CaY3Zr2N6 [C2/m], neutral N vacancy (next to 2 Ca, 3 Y and 1 Zr), 36-atom cell
functional: DFT-LDA
density of states within about 0.4 eV of the Fermi energy: 0.225 states/eV per atom

Y$_{4}$CNS$_{2}$ [P$\bar{3}$m1, trigonal], neutral missing nitrogen atom (VN), 32-atom simulation cell
functional: DFT-LDA
density of states within about 0.4 eV of the Fermi energy: 0.301 states/eV per atom

diplatinum silicide (Pt$_{2}$Si) [P31m, trigonal]
functional: MN15-L
density of states within about 0.4 eV of the Fermi energy: 0.188 states/eV per atom

Al$_{2}$Ru$_{3}$Nb [P4/mmm, tetragonal], neutral missing aluminum atom (VAl), 24-atom simulation cell
functional: DFT (PBEsol)
density of states within about 0.4 eV of the Fermi energy: 0.627 states/eV per atom

TaMo3Se7Te [P3m1]
functional: v2-sregTM
density of states within about 0.4 eV of the Fermi energy: 0.241 states/eV per atom

Cu$_{3}$Au$_{13}$ [Amm2, orthorhombic], platinum on the gold site (PtAu) (site 4 of 7), 1/26 substitution
functional: DFT (PBEsol)
density of states within about 0.4 eV of the Fermi energy: 0.293 states/eV per atom

AlPtCaBa [R3m, rhombohedral], lanthanum on the barium site (LaBa), 1/7 substitution
functional: AM05
density of states within about 0.4 eV of the Fermi energy: 0.853 states/eV per atom

Zr8Sn2C4SbAs [Imm2]
functional: DFT (PBEsol)
density of states within about 0.4 eV of the Fermi energy: 0.411 states/eV per atom
energy relative to the composition-weighted average of Zr$_{4}$SnC$_{2}$Sb and Zr$_{4}$SnC$_{2}$As in their P$\bar{6}$m2 forms: 17.23 meV per atom

TiMn2Pt [P4/mmm], Zr substituting for Ti, 1 in 8
functional: r2SCAN meta-GGA
density of states within about 0.4 eV of the Fermi energy: 0.884 states/eV per atom
total magnetic moment per cell: 0.001 μ_B
largest atomic spin magnetic moment: 3.807 μ_B

Ag$_{2}$K$_{3}$F$_{7}$ [Ccce, orthorhombic], neutral missing fluorine atom (VF) (site 2 of 3), 24-atom simulation cell
functional: HSE06 hybrid DFT
density of states within about 0.4 eV of the Fermi energy: 0.215 states/eV per atom

Rh$_{7}$ScCa$_{2}$P$_{3}$ [I$\bar{4}$m2, tetragonal], neutral missing rhodium atom (VRh) (site 2 of 4), 26-atom simulation cell
functional: r2SCAN meta-GGA
density of states within about 0.4 eV of the Fermi energy: 0.567 states/eV per atom

SnGaMg$_{14}$ [P$\bar{6}$m2, hexagonal], neutral interstitial magnesium (Mg$_{i}$), 32-atom simulation cell
functional: r2SCAN meta-GGA
density of states within about 0.4 eV of the Fermi energy: 0.372 states/eV per atom

ordered Nb$_{3}$Al$_{0.5}$Ga$_{0.5}$ [Pm$\bar{3}$, cubic]
functional: DFT-LDA
density of states within about 0.4 eV of the Fermi energy: 1.289 states/eV per atom

Sn$_{2}$AlMgSr [I$\bar{4}$m2, tetragonal], gallium on the tin site (GaSn), 1/10 substitution
functional: MGGAC
density of states within about 0.4 eV of the Fermi energy: 0.339 states/eV per atom

Al$_{5}$IrTi [P4/mmm, tetragonal], neutral missing aluminum atom (VAl) (12-fold site), 28-atom simulation cell
functional: r2SCAN meta-GGA
density of states within about 0.4 eV of the Fermi energy: 0.377 states/eV per atom

AlPdPt$_{2}$ [Fmmm, orthorhombic], germanium on the aluminum site (GeAl), 1/8 substitution
functional: DFT (PBEsol)
density of states within about 0.4 eV of the Fermi energy: 0.531 states/eV per atom

cubic dititanium carbide, germanium on the titanium site (GeTi), 1/32 substitution
functional: HISS
density of states within about 0.4 eV of the Fermi energy: 0.352 states/eV per atom

Ag$_{7}$Co$_{9}$ [P3m1, trigonal], nickel on the cobalt site (NiCo) (site 8 of 9), 3.7% Ni substitution
functional: DFT (PBEsol)
density of states within about 0.4 eV of the Fermi energy: 0.839 states/eV per atom
spin polarization ratio near the Fermi energy: -59.30 %
total magnetic moment per cell: 43.56 μ_B
largest atomic spin magnetic moment: 1.759 μ_B

WMo3C4 [Pmn21], neutral Mo-on-W antisite, 32-atom cell
functional: rev-vdW-DF2
density of states within about 0.4 eV of the Fermi energy: 0.218 states/eV per atom

HfZr3 [Pmm2]
functional: mBEEF
density of states within about 0.4 eV of the Fermi energy: 1.021 states/eV per atom

Rh$_{6}$Ti$_{2}$B [Fm$\bar{3}$m, cubic], neutral missing titanium atom (VTi), 36-atom simulation cell
functional: HSE06 hybrid DFT
density of states within about 0.4 eV of the Fermi energy: 0.472 states/eV per atom

GaNiCoFe [I$\bar{4}$m2, tetragonal], neutral nickel on the gallium site (NiGa), 32-atom simulation cell
functional: DFT (PBEsol)
density of states within about 0.4 eV of the Fermi energy: 0.707 states/eV per atom
spin polarization ratio near the Fermi energy: -41.52 %
total magnetic moment per cell: 32.99 μ_B
largest atomic spin magnetic moment: 2.709 μ_B

epsilon-titanium monoxide, calcium on the titanium site (CaTi) (6-fold site), 1/18 substitution
functional: DFT (PBEsol)
density of states within about 0.4 eV of the Fermi energy: 0.180 states/eV per atom

ZnIr$_{2}$Hf [Fm$\bar{3}$m, cubic], neutral missing zinc atom (VZn), 32-atom simulation cell
functional: mBEEF
remark: doubtful
density of states within about 0.4 eV of the Fermi energy: 0.269 states/eV per atom